a C49-TiSi2/BP (110) Schottky junction was studied in r2SCAN with HSE06 band edges (remark: this method failed a lab check: a barrier's change between two contacts on one III–V crystal; this method failed a lab check: a barrier's change between two nitrides or other such compounds on Si or Ge), where its barrier height ΦBn equals 1.17 eV and its barrier height ΦBp equals 0.780 eV.

Within r2SCAN+rVV10 with HSE06 band edges, a film of NaCl-type LaBi (100) on rhombohedral Y6WO12 (11-20) (remark: this method failed a lab check: a barrier's change between two metals on one substrate) is found to have a barrier height ΦBn of 0.561 eV and a barrier height ΦBp of 3.86 eV.

Within r2SCAN+rVV10, cubic Laves phase ScNi2 (110)/orthorhombic LaYO3 (100) is found to have a d_min (film–substrate) of 1.84 angstrom and a potential step due to the interface dipole of 1.68 eV.

Within r²SCAN, (Nb,V)Ox-inserted amorphous SiO2/HfO2 (inserted cations: 75% Nb, 25% V) (remark: a learned potential made the glass) is found to have a change in threshold voltage of -0.336 V, an added thickness of 3.45 angstrom and an energy per cation relative to the crystalline oxide of 0.009 eV.

Within r2SCAN+rVV10, body-centered cubic Na (100)/3R-CuCrO2 (1-102) is found to have a d_min (film–substrate) of 2.30 angstrom and a potential step due to the interface dipole of -1.25 eV.

cubic SnF3 (100)/cuprite Cu2O (110), coincidence cell 3 was studied in r2SCAN+rVV10, where its work per unit area to separate the interface into two free surfaces equals 0.265 J m-2, its d_min (film–substrate) equals 1.90 angstrom and its potential step due to the interface dipole equals 0.511 eV.

body-centered cubic V (100)/tetragonal Ta4N5 (001) was studied in r2SCAN+rVV10, where its work per unit area to separate the interface into two free surfaces equals 5.17 J m-2, its d_min (film–substrate) equals 1.94 angstrom and its ΔΦ (V relative to Ta4N5) equals 0.947 eV.

R-3c IrF3(10-14) on P4mm BaTiO3(110) was studied in r2SCAN+rVV10 with HSE06 band edges, where its valence band offset Ev(IrF3) − Ev(BaTiO3) equals 1.36 eV and its conduction band offset Ec(IrF3) − Ec(BaTiO3) equals 1.31 eV.

Within r2SCAN+rVV10, LiN4ReSr2 (space group P2_1/m, #11) is found to have a ΔHf of -1.07 eV atom⁻¹.

Within r2SCAN+rVV10 with HSE06 band edges, rhombohedral Al4C3 (0001) with a rhombohedral CdCl2 (0001) overlayer, coincidence cell 2 is found to have a valence band offset Ev(CdCl2) − Ev(Al4C3) of -4.17 eV and a conduction band offset Ec(CdCl2) − Ec(Al4C3) of -1.45 eV.

H-phase Ti2AlN (0001)/rhombohedral Ga2O3 (0001) was studied in r2SCAN+rVV10 (remark: this method failed a lab check: work of separation), where its work per unit area to separate the interface into two free surfaces equals 2.88 J m-2.

When Ni on HfO2 is measured, the Schottky barrier for electrons is 3.4 eV (ALD film on (100) Si, internal photoemission). Fm-3m Ni(100) on Pca21 HfO2(100) was studied in r2SCAN+rVV10 with HSE06 band edges (remark: this method failed a lab check: a barrier's change between two metals on one substrate), where its barrier height ΦBn equals 1.73 eV and its barrier height ΦBp equals 4.31 eV.

an YSb/Si (111) Schottky junction was studied in r²SCAN, where its energy per unit interface area equals 0.720 J m-2.

Within r2SCAN+rVV10, face-centered cubic Pt (111)/rhombohedral ZnGeO3 (0001) is found to have a d_min (film–substrate) of 2.63 angstrom and a potential step due to the interface dipole of 0.773 eV.

cubic AlSb (110) with a rhombohedral LiTaO3 (11-20) overlayer was studied in r2SCAN+rVV10 with HSE06 band edges, where its valence band offset Ev(LiTaO3) − Ev(AlSb) equals -4.54 eV and its conduction band offset Ec(LiTaO3) − Ec(AlSb) equals -0.852 eV.

Within r2SCAN+rVV10, Fm-3m CaF2(111) on P41212 TeO2(110) is found to have a work per unit area to separate the interface into two free surfaces of 0.386 J m-2, a d_min (film–substrate) of 2.33 angstrom and a potential step due to the interface dipole of 0.0915 eV.